Calculated properties

We ran WC on the neutral V_{Ba} defect in tetragonal Ba₄BiP (space group P4/mmm, #123) (24-atom supercell) and found that its electronic DOS in a window of about ±0.4 eV centered on the Fermi energy is 0.876 states/eV per atom.
We ran HISS on tetragonal CoRh₇Al₈ (space group I4/mmm, #139) (closely spaced dopants) (remark: doubtful: it includes the strain energy of another functional's geometry) and found that its energy of the pair relative to the two isolated defects is -0.040 eV.
We ran PBEsol+DMFT on trigonal MnFe₂Co₂ (space group P3m1, #156) and found that its maximum long-time d-shell magnetic moment in the paramagnetic phase is 0.719 μ_B and its largest instantaneous d-shell magnetic moment is 2.112 μ_B.
We ran WC on the Cd_{Ga} defect in triclinic Rb₃GaF₆ (space group P-1, #2) (1 of 4 replaced) and found that its total spin magnetic moment of the cell is 1 μ_B and its maximum site-projected spin moment is 0.180 μ_B.